Computed values

| compound | space group | method | result |
|---|---|---|---|
| rhombohedral Y3Se4 | #166 | r²SCAN+rVV10 | density 5.144 g cm⁻³; mean NN distance 2.807 Å; lattice constant a 4.090 Å; lattice parameter c 38.95 Å; average of the 6 shortest interatomic distances from the Y site 2.880 Å |
| tetragonal PaAsSe | #129 | DFT-PBEsol | density 9.941 g cm⁻³; mean NN distance 2.865 Å; lattice constant a 3.963 Å; lattice parameter c 8.186 Å; average of the 9 shortest interatomic distances from the Pa site 2.946 Å |